Calculated properties

a-InGaZnO$_4$ (cooling rate 3 K/ps), O atom (of a hydroxyl; neighbours In at 2.13 Å (which has 6 O), Zn at 2.29 Å (5 O), In at 2.35 Å (6 O); H at 1.002 Å; 1.0 Å from the defect) at interstitial H (charge -1; as a hydroxyl; nearest metals Ga at 2.4 Å, Zn at 2.6 Å, Ga at 2.6 Å, In at 2.7 Å and In at 2.9 Å) | HSE06 on r2SCAN geometries (remark: such values missed their lab check; a learned potential made the glass; metals trap two of the electrons, and in HSE06 such forms are almost never as stable as charge +1; includes a lasting rearrangement of the glass) | ¹⁷O quadrupole coupling C_Q (eQV_zz/h): -3.16 MHz | electric field gradient asymmetry parameter: 0.26
amorphous 2:1:2 indium-gallium-zinc oxide, O atom (bonded to 3 Zn; 2.78 Å from the defect) at interstitial H (charge -1; as a hydroxyl; nearest metals In at 2.6 Å, In at 2.6 Å, Zn at 2.7 Å, Zn at 2.8 Å and Zn at 3.0 Å) | LAK on r2SCAN geometries (remark: such values missed their lab check; a learned potential made the glass; it may ionize in a larger cell; metals trap two of the electrons, and in HSE06 such forms are almost never as stable as charge +1; includes a lasting rearrangement of the glass) | ¹⁷O quadrupole coupling C_Q (eQV_zz/h): 2.81 MHz